- CaSO4 (I-42m): r2SCAN+rVV10 net moment 0.00 μB per atom
- Bi6ThO12 (P1): r2SCANh net moment 0.00 μB per atom
- DyFeSi3 (I4mm): r²SCAN (remark: 4f moments left out) net moment 0.00 μB per atom
- PbBiTe2I (P2_1/m): HSE06+D3 net moment 0.00 μB per atom
- AlGe8Sb (Imm2): r2SCAN+rVV10 net moment 0.00 μB per atom
- AgAlGe2P4 (I-42m): HSE06+D3 net moment 0.00 μB per atom
- TiNbB4 (Cmcm): r²SCAN net moment 0.00 μB per atom
- GaS (P2/m): r²SCAN net moment 0.00 μB per atom
- LaTa7O19 (P1): HSE net moment 0.00 μB per atom
- half-Heusler TiPtGe (F-43m): r²SCAN net moment 0.00 μB per atom
- Al3Ti2SbSiO13 (P3): r²SCAN net moment 0.00 μB per atom
- ZnCN2 (P42/mmc): r2SCAN+rVV10 net moment 0.00 μB per atom
- LaTiTaO6 (P312): r²SCAN net moment 0.00 μB per atom
- ReB3 (P63/mmc): r²SCAN net moment 0.00 μB per atom
- Ir2WO6 (P4_2/mnm): r²SCAN net moment 0.00 μB per atom
- ZrNF (P2_1/m): r²SCAN net moment 0.00 μB per atom